DFT results

formula  symmetry  case  theory  remark  result
BiNbTe5  Pm  -  PBEsol  doubtful  hole effective mass (harmonic mean over directions) 0.421 m_0
ordered Ba0.5Sr0.5ZrO3  Imm2, orthorhombic  -  mBJ  doubtful  hole effective mass (harmonic mean over directions) 2.748 m_0
WSeS (tungsten sulfoselenide)  -  nanosheet  PBEsol+SOC  -  hole effective mass (harmonic mean over directions) 0.350 m_0
CuKO  I4/mmm, tetragonal  -  r2SCAN  doubtful  hole effective mass (harmonic mean over directions) 4.655 m_0
ordered In0.25Ga0.75Se0.75S0.25  P3m1, trigonal  -2% isotropic strain within the (0001) plane  PBEsol  -  hole effective mass (harmonic mean over directions) 0.294 m_0
ordered W0.25Mo0.75S2  Pmm2, orthorhombic  -  PBE+D3(BJ)  -  hole effective mass (harmonic mean over directions) 0.714 m_0; polycrystalline shear modulus in the Voigt-Reuss-Hill approximation 46.70 GPa; Young's modulus E in the Hill approximation 112.5 GPa; ν_VRH 0.204
ordered NaTa0.5Nb0.5O3  Amm2, orthorhombic  -  revPBE  doubtful  hole effective mass (harmonic mean over directions) 4.913 m_0
AlIn2O6Sc  R3, rhombohedral  -  r2SCAN  -  hole effective mass (harmonic mean over directions) 1.577 m_0
ordered In0.25Al0.75N  Pm, monoclinic  +4.5% isotropic strain within the (001) plane  PBE+D3  -  hole effective mass (harmonic mean over directions) 3.025 m_0
Ag2F6Sn  P-31m, trigonal  -  PBE  doubtful  hole effective mass (harmonic mean over directions) 3.038 m_0
Zn2Al2O5  P63/mmc  -  PBEsol  -  hole effective mass (harmonic mean over directions) 1.139 m_0
AgCl2Na  P-3m1, trigonal  -  LDA  -  hole effective mass (harmonic mean over directions) 1.299 m_0